Computed values

Formula & Symmetry & Case & Theory & Remark & Result \\
\hline
gas-phase reaction InH2(NHMe) → InH + MeNH2 & - & - & ωB97M-V//PBE0-D3(BJ) & not checked against measurements & activation enthalpy at 298 K (one step) 211.0 kJ/mol; Gibbs energy of activation at 298 K and 1 bar (one step) 209 kJ/mol; Gibbs energy of activation at 500 K and 1 bar (one step) 209 kJ/mol; Gibbs energy of activation at 700 K and 1 bar (one step) 209 kJ/mol \\
bare Ru(0001) surface & - & reaction MoO2Cl2 → MoOCl2* + O* at a full inhibitor layer of butanethiol (bound by BuSH → C4H9S* + ½ H2; 5.7 per nm²), less one molecule per cell,, 1.57 nm² cell, gas at 10 Pa & transition-state theory on optB88-vdW//r2SCAN+rVV10 & not checked against measurements; from a constrained structure, not a true saddle; the adsorbed precursor is ionized, so this holds only at about one per cell; the inhibitors move aside, over an unknown barrier; the top may be a constrained point on the way into the layer; with estimated vibrations & log10 of the rate constant of the reaction from the adsorbed state in s⁻¹ (400 °C) 7.9 \\
clean (100) surface of MgO & - & C atom (bonded to 2 H, C and Zn; one of 2 alike) of intact adsorbed ZnEt2, coverage 0.71 per nm² & r2SCAN on r2SCAN+rVV10 geometries & - & Bader charge of C (ground state) -0.36 e; Bader charge of C (with the core hole, counting its charge) -1.16 e; adsorbate's gain of Bader electrons with the core hole (which overstates the charge transfer) 0.13 \\
amorphous Si₃N₄ with 4.3 NH₂/nm² and 4.3 NH/nm² & - & band of the rock of NH2 bonded to Si (the higher in wavenumber of 2 such; one mode per cell), 1.2 nm² cell & GGA-PBEsol & not checked against measurements; one small patch, and a learned potential made the glass & infrared intensity (per cell, field normal to the surface) 5.7 km/mol \\
Si₂H₆* dissociation into SiH₃SiH₂* and H* on the Si-terminated (112) surface of tetragonal MoSi₂ with 7.3 preadsorbed O atoms per nm² & - & 1.24 nm² cell & RPBE//rev-vdW-DF2 & the surface itself rearranges; the layer rearranges into a lower form than its reference; the layer has a lower arrangement that the search missed; counts from the reactant's rearranged layer; may include a further rebuilding of the surface; a lower path may have been missed & reverse activation barrier from the separately adsorbed products 1.34 eV \\
AgMo₆Se₈ & R3̄, rhombohedral & r2SCAN structure & r²SCAN & - & ballistic conductance per area (across the (0001) plane) 0.197 ×10¹⁵ S/m²; ballistic conductance per area (across the (10-10) plane) 0.192 ×10¹⁵ S/m²; ballistic conductance per area (across the (11-20) plane) 0.188 ×10¹⁵ S/m²; ballistic conductance per area (across the (10-11) plane) 0.189 ×10¹⁵ S/m² \\
amorphous SiO₂ after drying, with 1.4 free OH/nm² and exposed, strained Si centers & - & surface Si atom (bonded to 4 O, and to C of the adsorbate; 1.4 Å below the adsorbate-free surface's top heavy atom) beside intact adsorbed (2,4-dimethylpentadienyl)(ethylcyclopentadienyl)ruthenium, coverage 0.69 per nm² & HSE06 ΔSCF on r2SCAN+rVV10 geometries & its lab check passed, but had no case like this; one small patch, and a learned potential made the glass; the surface is metastable, as it has a lower form & core-level Si 2p3/2 binding energy (from the vacuum level of the adsorbate-free surface, calibrated to one measured line) 108.45 eV; core-level Si 2p3/2 binding-energy shift (relative to the substrate's own line) -0.40 eV \\
gaseous methylaluminium (AlMe) & - & Al atom (bonded to C), isolated molecule & HSE06 ΔSCF on r2SCAN+rVV10 geometries & its lab check passed, but lacked some of these elements; its calibration, in a metal, may not carry over & core-level Al 2p3/2 binding energy (from the vacuum level, calibrated to one measured line) 80.81 eV \\
the gas-phase reaction ZnH(OiPr) → Zn(OiPr) + H & - & - & PBE0-D3(BJ) & - & bond dissociation enthalpy at 298 K 323.9 kJ/mol; reaction entropy at 298 K and 1 bar 113 J/(mol K) \\
amorphous In-Ga-Zn oxide (In:Ga:Zn = 2:2:1) & - & In atom (bonded to 6 O at 2.07 to 2.57 Å), defect-free, quenched sample 1 & LAK on r2SCAN geometries & such values missed their lab check, which had only other elements; a learned potential made the glass & quadrupole coupling C_Q of ¹¹⁵In 209 MHz \\
metal-insulator-metal structure with W(110) electrodes and an amorphous HfO₂ dielectric & - & O atom (bonded to 2 Hf at 2.15 to 2.26 Å and 3 W at 2.20 to 2.58 Å; 1.6 Å into the amorphous HfO2 from the electrode's outer plane) in a stack & r²SCAN & one small model of the interface; the stack has a lower, rebuilt form & Bader charge of O (ground state) -1.35 e; gain of electrons on the atom with a core hole (in the bands within about 1 eV of the Fermi level) -0.01 \\
Cl-covered Si(001)-2×1, strained by −1.5% in its plane & - & reaction H(g) + Cl* → HCl(g) (abstraction by a radical) at a surface Si atom, 2.29 nm² cell & r2SCAN+rVV10 & - & H-Cl distance at the transition state (a bond that the reaction forms) 1.68 Å; Si-Cl distance at the transition state (a bond that the reaction breaks) 2.20 Å; lower bound on the transition state's imaginary frequency 697 cm-1 \\
amorphous TiO₂ with 4.1×10¹⁴ OH/cm² & - & reaction HfCp(NMe2)3 → Hf(C5H5)(NMe2)2* + NMe2* (HfCp(NMe2)3 = (cyclopentadienyl)tris(dimethylamido)hafnium), 1.46 nm² cell, gas at 10 Pa & transition-state theory on HSE06-D3(BJ)//r2SCAN+rVV10 & r2SCAN+rVV10 missed its lab check on sticking probabilities; a higher saddle may lie on the way; one patch of a glass that a learned potential made; the adsorbed molecule has a nearly broken bond; with estimated vibrations & log10 of the rate constant of the reaction from the adsorbed state in s⁻¹ (250 °C) 11.9 \\
Pb_Sn point defect in suspended monolayer 1T-SnS₂ & - & - & r2SCAN+rVV10 + spin-orbit coupling & one charge is never the lowest in HSE06 (negative U); such values missed their lab check & transition level above valence band (+2/+1) 0.07 eV; transition level below conduction band (+2/+1) 1.88 eV; transition level relative to the vacuum level (+2/+1) -7.04 eV; transition level above valence band (+1/0) -0.71 eV; transition level below conduction band (+1/0) 2.67 eV; transition level relative to the vacuum level (+1/0) -7.82 eV \\
gas-phase dissociation GeMe2I2 → GeMe2I + I & - & - & PBE0-D3(BJ)//ωB97X-D3(BJ) & not checked against measurements & bond dissociation energy at 0 K 2.92 eV \\
S + Se system (two neutral atoms in free space) & - & lowest electronic state found, positive if the Se end is positive & scalar-relativistic r2SCAN & - & dipole moment (1.8 Å apart) 0.44 D; dipole moment (2 Å apart) 0.57 D \\
InGaZnO₄ quenched into the amorphous state at 3 K ps⁻¹ & - & O atom (neighbours Zn at 1.95 Å (which has 4 O), Ga at 1.97 Å (4 O), Zn at 2.02 Å (4 O), Zn at 2.18 Å (5 O)), defect-free, quenched sample 2, 1 eV broadening, energy scale calibrated to ZnO's measured peak & LAK with a full core hole on r2SCAN geometries & not checked against measurements; a learned potential made the glass & peak cross-section of the O K-edge absorption (1st of 3 peaks) 1.08 Mb; peak cross-section of the O K-edge absorption (2nd of 3 peaks) 1.07 Mb; peak cross-section of the O K-edge absorption (3rd of 3 peaks) 0.34 Mb \\
amorphous In-Zn mixed oxide with a molar In-to-Zn ratio of 1:3 & - & O atom (bonded to 2 In and 2 Zn; to 2 In and 1 Zn without the defect; 2.94 Å from the defect) at interstitial H (charge +1; as a hydroxyl; nearest metals Zn at 2.5 Å, Zn at 2.5 Å, Zn at 2.6 Å, Zn at 2.6 Å and Zn at 2.6 Å) & HSE06 on r2SCAN geometries & such values missed their lab check; a learned potential made the glass; includes a lasting rearrangement of the glass; the sign means little, as η is near 1 & quadrupole coupling C_Q of ¹⁷O -3.47 MHz \\
bare Co(0001) surface & - & reaction HfCl4 → HfCl3* + Cl* at a full inhibitor layer of 3-hexyne (bound by hexyne → C6H9* + ½ H2; 3.4 per nm²), less one molecule per cell,, 1.47 nm² cell & r2SCAN+rVV10 & not checked against measurements & reaction energy (from the separated reactants to the adsorbed products) -0.88 eV \\
bare W(110) & - & reaction Si(OH)(OtBu)3 → Si(OtBu)3* + OH* (Si(OH)(OtBu)3 = tris(tert-butoxy)(hydroxy)silane), 1.13 nm² cell & RPBE//r2SCAN+rVV10 & r2SCAN+rVV10 missed its lab check on barriers; crowded by its periodic images; the adsorbed molecule has a nearly broken bond; the saddle may be that of another motion & activation barrier (from the adsorbed state) 0.05 eV \\
isolated Hf atom on suspended pristine graphene & - & - & RPBE on r2SCAN+rVV10 geometries & the same calculation in r2SCAN+rVV10 missed its lab check & binding energy (at its deepest site, against the free atom, positive if bound) 0.89 eV; energy relative to the free atom (at the transition state for passing through) 4.99 eV \\
CH₃CH₂CH₂CH adspecies on the Si termination of C54 TiSi₂(111) & - & - & RPBE//rev-vdW-DF2 & the same calculation in rev-vdW-DF2 missed its lab check & formation energy (against CH4(g) and H2(g)) 3.93 eV \\
the gas-phase ligand exchange MoCl4 + SiH(CH3)3 → MoHCl3 + SiCl(CH3)3 & - & - & ωB97X-D3(BJ) & - & reaction entropy at 298 K and 1 bar 11.7 J/(mol K); zero-point contribution to the reaction enthalpy -2.4 kJ/mol \\
an interstitial O2 molecule in amorphous In-Ga oxide (In:Ga = 1:1) & - & Fermi level at the conduction band minimum, against O2 gas & HSE & a learned potential made the glass; not checked against measurements, and a related check on crystals missed; without dispersion & standard deviation over sites beside voids of the formation energy (charge 0) 0.42 eV; standard deviation over sites beside voids of the formation energy (charge -1) 0.27 eV; standard deviation over sites beside voids of the formation energy (charge -2) 0.54 eV \\
amorphous 2:3:1 indium-gallium-zinc oxide & - & O atom (bonded to 1 In, 2 Ga and 1 Zn; 2.49 Å from the defect) at an O vacancy holding one H (charge +1; as H on metal; the missing O was bonded to 1 In and 2 Ga; nearest metals Ga at 1.8 Å, In at 2.2 Å, Ga at 2.9 Å, Ga at 3.4 Å and Ga at 3.6 Å) & LAK on r2SCAN geometries & such values missed their lab check; a learned potential made the glass; includes a lasting rearrangement of the glass & quadrupole coupling C_Q of ¹⁷O 2.60 MHz \\
aqueous conversion of [Mg(C2O4)(H2O)4] (octahedral, singlet, ligand bound by 2 carboxyl O) to [Mg(C2O4)(H2O)5] (octahedral, singlet, ligand bound by 1 carboxyl O) & - & balanced by liquid water; ligand, in any protonation state: oxalate & r2SCAN-D4/SMD//B3LYP-D4 with no outer waters & not checked against measurements & standard Gibbs energy change at 25 °C 26.6 kJ/mol \\
pyrrole adsorbed on bare α-MoO3(010) & - & coverage 0.77 per nm², intact & RPBE-D3//r2SCAN+rVV10 & the gap nearly closes, so it's sensitive to the cell and method & adsorption energy (negative if bound) -0.47 eV \\
ferroelectric orthorhombic HfO₂ & - & oxygen divacancy (V(O)–V(O)), charge +1, spin 1/2, on the O site with 3 Hf at a mean 2.10 Å and the O site with 4 Hf at a mean 2.18 Å, about C1 symmetry, nucleus: Hf with 6 O at 2.04 to 2.22 Å, 6.5 Å from the atom with the most spin & PBEsol on HSE06 geometries & hardly checked against measurements for such a metal; the electron may be partly the host's own; the orbital term is left out, and may be large; the isotropic part lacks core polarization & isotropic ¹⁷⁷Hf hyperfine coupling a 37.8 MHz; axial ¹⁷⁷Hf hyperfine coupling b (A∥ = a + 2b) 4.87 MHz \\
AlN(101̄0) fully covered with Al-OH and N-H groups (one OH per top Al, one H per top N) & - & Mo atom (in ClMoO2; bonded to 2 O and Cl, and to 2 O of the surface) of the adsorbed product of the step O-H* + MoO2Cl2 → O-MoO2Cl* + HCl, coverage 1.08 per nm² & r2SCAN on r2SCAN+rVV10 geometries & the surface is metastable, as it has a lower form; the product may have lower forms & Bader charge of Mo (ground state) 2.59 e \\
In-doped wurtzite GaN with In on 41.7% of cation sites & - & stress-free, one quasi-random Ga28In20N48 cell & HSE & not checked against measurements & static permittivity perpendicular to c (at fixed strain) 10.38; static permittivity along c (at fixed strain) 11.53 \\
threefold-coordinated Ga atom with one dangling bond and three N neighbours, near the interface between SiO₂ and the polar faces of GaN & - & 0.7 Å into the GaN from interface 1, the Ga face, (0001), of GaN against SiO2, total charge 0, reaction: among the atoms of Ga• + HCl, a step that breaks O-H and forms Ga-Cl & LC-ωPBE & one path at one site in one model; an end point may not be fully relaxed; not checked against measurements & energy of the initial state relative to the neutral dangling bond alone and HCl in the gas -0.24 eV; reaction energy from separated reactants to separated products 0.62 eV \\
Zr + La system (two neutral atoms in free space) & - & lowest electronic state found, classical scattering by the repulsive part of the potential, by centre-of-mass energy & scalar-relativistic LDA & not checked against measurements & momentum-transfer cross section (at 100 eV) 5.42 Å²; momentum-transfer cross section (at 300 eV) 3.48 Å²; momentum-transfer cross section (at 1000 eV) 1.91 Å²; momentum-transfer cross section (at 3000 eV) 1.03 Å² \\